Calculated properties

DFT-HSE06 run on V_Ga near the interface of pseudomorphic Al0.5Ga0.5N on GaN(0001), distance 4.1 Å into the Al0.5Ga0.5N from interface 1, Ga-face GaN(0001) against Al0.5Ga0.5N, site coordinated by 4 N (remark: one site in one model; this method missed its lab check) finished: transition level above valence band of Al0.5Ga0.5N (-1/-2) = 2.05 eV, transition level below conduction band of Al0.5Ga0.5N (-1/-2) = 2.09 eV, transition level above valence band of GaN (-2/-3) = 2.13 eV, transition level below conduction band of GaN (-2/-3) = 1.08 eV, transition level above valence band of Al0.5Ga0.5N (-2/-3) = 2.40 eV, transition level below conduction band of Al0.5Ga0.5N (-2/-3) = 1.74 eV